Computed values

Formula & Symmetry & Case & Functional & Valence band maximum below the vacuum level [eV] \\
\hline
trigonal In4P2AsSb(11-20) surface & P3m1 & slab thickness = 4.3 Å & HSE06 hybrid DFT & 5.75 \\